r²SCAN+D3(BJ) run on C10H10Cl2CdN6O2 [P-1] finished: volume = 10.6 Å³ per atom
r²SCAN+rVV10 run on rhombohedral Ge3SnC6 [R3m, No. 160] finished: energy of formation = 0.81 eV per atom
r²SCAN run on Cs2InH5 [P4/mmm], +2% uniaxial strain along [110], other dimensions held finished: mean electron mass = 0.43 electron masses
r²SCAN run on trigonal Cd6S5Se [P31m, No. 157] finished: mean electron mass = 0.15 electron masses
PBEsol run on Pb4S2SeTe [P3m1] finished: volume = 35.3 Å³ per atom
LDA run on In4Al3Sb7 [R3m], R3m order with 43% unlike pairs (remark: doubtful: it includes the strain energy of another functional's geometry) finished: energy of formation = -0.11 eV per atom
r²SCAN run on orthorhombic MnSe [Cmcm, No. 63], on the lattice of TiSe finished: net moment = 2.40 μB per atom
r²SCAN run on orthorhombic CdZn3Se3Te [Imm2, No. 44] finished: mean electron mass = 0.11 electron masses
MS-PBEl run on monoclinic Rh10HfGe5 [Pm, No. 6] finished: density of states within about 0.4 eV of the Fermi level = 0.463 states/eV per atom
PBEsol run on trigonal Ti3TaCd2C2 [P3m1, No. 156] finished: lowest optical phonon at the zone centre (negative if imaginary) = 55.80 cm⁻¹
PET-OMat-S (machine-learned potential) run on orthorhombic FeCoPtAu5 [Pmm2, No. 25] finished: shear modulus (Hill average) = 28.21 GPa, Young's modulus (Hill average) = 79.57 GPa, Poisson's ratio (Hill average) = 0.410, longitudinal speed of sound in a polycrystal = 3.346 km/s, transverse speed of sound in a polycrystal = 1.304 km/s, elastic Debye temperature = 173.9 K
HSE06+D3(BJ) run on monoclinic C7H10O5 [P2_1, No. 4], at 2 GPa finished: calculated band gap = 6.17 eV
HSEsol run on trigonal MgAl2ZrO6 [P-3m1, No. 164] finished: calculated smallest direct gap = 3.179 eV
vdW-DF2 run on tetragonal BaLaFeHfO6 [I-4, No. 82] (remark: not the ground state) finished: largest spin moment on one atom = 3.945 μB
vdW-DF run on BaCoZnAl [R3m] finished: volume = 23.6 Å³ per atom
r²SCAN run on VSTe [I212121] finished: density of states within about 0.2 eV of the Fermi level = 0.559 states/eV per atom, spin polarisation near the Fermi level = 99.98 %, largest spin moment on one atom = 1.489 μB
AM05 run on rhombohedral Co3Al2Se6 [R3, No. 146] finished: net moment = 0.67 μB per atom
HSE06@PBE run on trigonal Mg4Ta2O9 [P-3c1, No. 165], P-3c1 order with 17% unlike pairs finished: calculated smallest direct gap = 4.303 eV
r²SCAN run on AgNbO3 [R-3] finished: hole mass (harmonic mean over directions) = 2.282 m_e
PBEsol run on orthorhombic Ba2LaAcO4I2 [Amm2, No. 38] finished: volume = 25.6 Å³ per atom
HSE06 run on NiPdIn2 [Pmm2], +0.5% biaxial strain in the (001) plane finished: calculated band gap = 0.00 eV
r²SCAN run on rhombohedral Au3Cu2 [R-3m, No. 166], on the lattice of Pd3Cu2 finished: mean distance to the nearest neighbour = 2.534 Å, mean distance from the Au site to its 12 nearest neighbours = 2.746 Å
HISS run on ScFeC2 [Amm2], -0.8% biaxial strain in the (001) plane finished: calculated band gap = 0.00 eV
LDA run on monoclinic Pt3Ni5Ge3Si5 [Cm, No. 8], at 6 GPa finished: volume = 12.9 Å³ per atom
vdW-DF-cx run on monoclinic Sc2In2Al3N7 [Cm, No. 8] finished: mean electron mass = 0.85 electron masses
HSE06 run on monoclinic MnNi2Bi3S6 [C2/m, No. 12] finished: calculated band gap = 0.00 eV
rev-vdW-DF2 run on orthorhombic HRhS2 [Pmn2_1, No. 31] finished: calculated band gap = 0.34 eV
r²SCAN run on YTaGe [P4/nmm] finished: density = 8.998 g/cm³, mean distance to the nearest neighbour = 2.841 Å, lattice constant a = 4.030 Å, lattice constant c = 7.785 Å, mean distance from the Ta site to its 8 nearest neighbours = 2.816 Å
optPBE-vdW run on orthorhombic PbZn2SnS4 [Pmmm, No. 47], on the lattice of PbCd2SnS4 finished: density of states within about 0.2 eV of the Fermi level = 0.222 states/eV per atom
GFN1-xTB (tight binding) run on monoclinic Ti6C3N2 [C2/m, No. 12], -2% biaxial strain in the (010) plane finished: volume = 10.2 Å³ per atom
HSE06 run on La2Ti2HfZrPt4 [C222] finished: lowest optical phonon at the zone centre (negative if imaginary) = 66.80 cm⁻¹
r²SCAN run on HgBe2Zn2STe4 [P1] finished: hole mass (harmonic mean over directions) = 0.347 m_e